First-principles data

When Hf(NEtMe)4 adsorbed on bare InP(110) (molecularly adsorbed at 0.68 per nm²) is calculated with RPBE-D3//r2SCAN+rVV10 (remark: the same calculation in r2SCAN+rVV10 missed its lab check), the adsorption energy, defined as E(adsorbate/surface) − E(surface) − E(free adsorbate) is -1.52 eV.